DFT-r2SCAN predicts that Au at an interstitial site in bromellite (BeO) has a Bader charge of the Au atom in charge state +4 of 1.35 e, a Bader charge of the Au atom in charge state +3 of 1.09 e, a Bader charge of the Au atom in charge state +2 of 0.75 e and a Bader charge of the Au atom in charge state +1 of 0.23 e.